| Formula | Space group | System | Method | Remark | Result |
|---|---|---|---|---|---|
| Pd3Se2 | R32 | - | r2SCAN | - | DOS within ~0.2 eV of E<sub>F</sub> 0.370 states/eV per atom; G<sub>Hill</sub> 32.88 GPa; Young's modulus (Voigt–Reuss–Hill average) 88.76 GPa; stiffness matrix element C11 150.3 GPa; stiffness matrix element C12 96.46 GPa; stiffness matrix element C13 61.33 GPa |
| Pt<sub>3</sub>LaB | P4mm, #99 | - | TM | - | DOS within ~0.2 eV of E<sub>F</sub> 0.133 states/eV per atom |
| Ga<sub>2</sub>AlCo<sub>2</sub> | P-3m1, #164 | on the lattice of Co2AlSi2 | LDA | - | DOS within ~0.2 eV of E<sub>F</sub> 0.711 states/eV per atom |
| AuCu3-type Sn<sub>3</sub>Gd | - | - | PBEsol | not the ground state | DOS within ~0.2 eV of E<sub>F</sub> 0.710 states/eV per atom; mean Fermi speed 5.475 10⁵ m/s; G<sub>Hill</sub> 23.26 GPa; Young's modulus (Voigt–Reuss–Hill average) 62.25 GPa; stiffness matrix element C11 80.80 GPa; stiffness matrix element C12 55.68 GPa |